With GW (G0W0 from r2SCAN), we obtain for monocalcium aluminate (CaAl₂O₄) (#11) a calculated band gap of 7.75 eV. Calculations on Tl₃Ge₃S₂ (#164) with HSE06 yield a calculated band gap of 0.42 eV. Calculations on KTaO2 (P63/mmc) with r2SCAN yield a calculated band gap of 1.53 eV. Calculations on AlTi₃V₂N₃ (#123) with r2SCAN yield a calculated band gap of 0.00 eV. Calculations on Bi3NbO7 (P-1) with HSE06 yield a calculated band gap of 3.58 eV. With HSE06, we obtain for Se8S (C2) a calculated band gap of 1.73 eV. Calculations on Cs₂CdSiO₄ (#20) with HSE06 yield a calculated band gap of 4.48 eV. With HSE06, we obtain for ZnMn₂WN₄ (#111) a calculated band gap of 2.42 eV. With HSE06, we obtain for Ba₃IrO₆ (#12) a calculated band gap of 1.95 eV. Calculations on ZrRhAs (#216) with HSE06 yield a calculated band gap of 1.72 eV. With HSE06+D3, we obtain for rhombohedral aluminum carbide a calculated band gap of 2.16 eV. When it is measured, the band gap is 3.0 eV (approximate value). Calculations on (NH₄)₆Zn₆RhF₂₁ (#148) with evGW0 yield a calculated band gap of 6.38 eV.